Computed values

gas-phase electron-impact dissociative ionization Mo(CO)(N₂) + e⁻ → N₂⁺ + Mo(CO) + 2e⁻
functional: B2GP-PLYP-D3(BJ)//ωB97X-D3(BJ)
remark: not checked against measurements; a ground state's spin is unsure
thermochemical threshold at 0 K: 16.40 eV

process H₂O + GeH₂F(GeH₃) → GeH₄ + GeH₂F(OH) in the aqueous phase, in pure water, 1 M undissociated molecules, continuum solvation only
functional: PBE0-D3(BJ)/SMD//B3LYP-D4
remark: checked against only a few measurements
G(products) − G(reactants) at 25 °C: -5.4 kJ/mol

amorphous InGaZnO4, Ga atom (bonded to 5 O; 3.18 Å from the defect) at interstitial H (charge -1; as H on metal; nearest metals Ga at 1.6 Å, In at 2.5 Å, In at 2.8 Å, In at 3.1 Å and Ga at 3.2 Å)
functional: HSE06 on r²SCAN geometries
remark: such values missed their lab check; a learned potential made the glass; usually not the lowest form at this charge
NQCC C_Q for Ga-71: -6.5 MHz

reaction Co(iPr-amd)2* → Co(CH3CH(CH2)NC(CH3)NCH(CH3)CH3)(iPr-amd)* + H* on Al/Co-terminated CoAl(110), iPr-amd: N,N'-diisopropylacetamidinate
functional: r²SCAN+rVV10//rev-vdW-DF2
remark: the same calculation in rev-vdW-DF2 missed its lab check; the energy of spin polarization is rev-vdW-DF2's; the program warned about an electronic state; may be off by tenths of an eV, from the treatment of spin; may be bound too weakly, as this method favours another spin; may be too high, as its change with spin is borrowed; the slab's lower magnetic state isn't used
activation energy (Ea) relative to the adsorbed reactant state: 0.13 eV

amorphous phase of In-Ga-Zn-O with 2:1:2 cation stoichiometry, O atom (neighbours Ga at 1.80 Å (which has 4 O), Zn at 1.91 Å (4 O), Zn at 1.94 Å (4 O); 3.54 Å from the defect) at an O vacancy (charge +2; the missing O was bonded to 1 In and 3 Zn; nearest metals Zn at 1.8 Å, Zn at 2.7 Å, In at 3.1 Å, Zn at 3.5 Å and Ga at 3.6 Å), broadening of 1 eV, energy axis shifted so the ZnO peak matches experiment
functional: r²SCAN with a full core hole
remark: not checked against measurements; a learned potential made the glass; includes a lasting rearrangement of the glass
σ_peak (O K-edge absorption, 1st of 2 peaks): 1.03 Mb
σ_abs at O K-edge peak 2 of 2: 0.61 Mb

H-terminated Si(110) (apart from the reaction site), band of the symmetric Si-Cl stretch of Cl bonded to Si (mixed with the Si-Si stretch of SiH bonded to two Cl and Si; one mode per cell) at the reacting site after the step SiHCl3(g) → SiHCl2* + Cl* (at two bonded surface atoms (bare Si and bare Si)), 1.3 nm² supercell
functional: GGA-PBEsol
remark: not checked against measurements; the product may have lower forms
IR band intensity per simulation cell (electric field along the surface normal): 31 km/mol

a-SiO₂ with an OH site density of 4.1 sites/nm², reaction O-H* + SiH3(NiPr2) → O-SiH2(NiPr2)* + H2 (SiH3(NiPr2) = (diisopropylamino)silane), in-plane cell area 1.45 nm², pressure of the gas 10 Pa
functional: transition-state theory on optB88-vdW//r²SCAN+rVV10
remark: r2SCAN+rVV10 missed its lab check on sticking probabilities; one patch of a glass that a learned potential made; the adsorbed and transition states count from slightly different forms of the surface; the slab has a lower form; with estimated vibrations
log10 of the rate constant from the adsorbed state in s⁻¹ at 250 °C: -3.1

reaction Ru(chd)(CO)3* → Ru(CO)3* + chd* on Ru(0001) precovered with 3.8 NH per nm², 1.59 nm² cell, chd: 1,3-cyclohexadiene
functional: harmonic transition-state theory on optB88-vdW//rev-vdW-DF2
remark: the same calculation in rev-vdW-DF2 missed its lab check on clean surfaces' barriers; the barrier may be too high, as the path starts above the reactants' lowest state; only an estimate, as no saddle converged; may be too fast, as any rise to the separated fragments isn't counted
log₁₀ of the forward rate constant kf (s⁻¹) at 200 °C: -9.2
log₁₀ of the forward rate constant kf (s⁻¹) at 300 °C: -5.0
log₁₀ of the forward rate constant kf (s⁻¹) at 400 °C: -2.1
log10 of the reactive sticking probability at 300 °C, assuming no blocking by the layer: -0.1